Within GGA-PBE, Li₄CaPbTa₄O₁₄ in Cmmm (remark: doubtful: it includes the strain energy of another functional's geometry) is found to have a formation energy from the elements of -2.6 eV per atom.
Within PET-OMat-S+D3(BJ) (machine-learned potential), InGaSbAs in R3m is found to have a formation energy from the elements of -0.1 eV per atom.
Cs₂SiSe₃ in C2/m was studied in r2SCAN meta-GGA (remark: doubtful: it includes the strain energy of another functional's geometry), where its formation energy from the elements equals -1.2 eV per atom.
RuCo₂Ni₂ in R3̄m was studied in GGA-PBE (remark: doubtful), where its formation energy from the elements equals 0.1 eV per atom.
Within PBEsol+D3, In6As5P in Cm (remark: doubtful: it includes the strain energy of another functional's geometry) is found to have a formation energy from the elements of -0.2 eV per atom.
Within PET-OMat-S (machine-learned potential), RuIr₅ in C2/m is found to have a formation energy from the elements of 0.0 eV per atom.
In₃Ga₃As₂P₃Sb in Pm was studied in PET-OMat-S (machine-learned potential), where its formation energy from the elements equals -0.2 eV per atom.
CdZnS₂ in P3m1 was studied in DFT-LDA (remark: doubtful: it includes the strain energy of another functional's geometry), where its formation energy from the elements equals -0.8 eV per atom.